Simulation summary

monoclinic Tl₂Cu₂HfS₄(010) slab (space group No. 12), 3.7 Å slab by PBEsol -> surface energy 0.40 J/m2
C54 TiSi₂ (space group No. 70), indium substitutional on titanium (InTi), 1 out of 12 by r2SCAN+SOC (remark: doubtful: it includes the strain energy of another functional's geometry) -> substitution energy 4.52 eV
tetragonal Nb₄RhPt₃ (space group No. 123) by HSE06 -> density of states within about 0.2 eV of the Fermi level 0.560 states/eV per atom
La4Y2Sb3P (space group Amm2) by vdW-DF-cx (remark: doubtful: it includes the strain energy of another functional's geometry) -> formation energy -1.10 eV/atom
tetragonal Ti₅TaCo₄ (space group No. 123) by r2SCAN+rVV10 -> net magnetic moment 0.35 μB/atom
monoclinic WMoS₂Se₂ (space group No. 12), two-dimensional structure, 1 ML by rVV10 -> formation energy -0.63 eV/atom
CaMnRuSi2 (space group I-4m2) by r2SCAN -> lattice constant a 4.006 Å, lattice constant c 10.42 Å, density 5.009 g/cm³, mean distance to the nearest neighbour 2.545 Å, shortest distance between two atoms 2.405 Å
tetragonal Fe₂AlSi (space group No. 123) by PBEsol -> elastic constant C13 149.8 GPa, elastic constant C33 366.0 GPa, elastic constant C44 158.9 GPa, Poisson's ratio (Hill average) 0.246, longitudinal speed of sound in a polycrystal 7.991 km/s, transverse speed of sound in a polycrystal 4.637 km/s
B19 NbPt(100) slab, 4.6 Å slab by PET-OMat-S (machine-learned potential) -> surface energy 1.89 J/m2
trigonal TaSn₂S₃Se₃ (space group No. 156) by r2SCAN+rVV10 -> formation energy -0.66 eV/atom
BeP2 (space group C2/c), Cl substituting for P (site 1 of 5), 1 in 48 by PET-OMat-S (machine-learned potential) -> substitution energy 1.28 eV
ScGaAl2N4 (space group Cmmm), neutral Sc vacancy, 32-atom cell by r2SCAN -> net spin moment of the cell 2.959 μB, largest spin moment on one atom 0.327 μB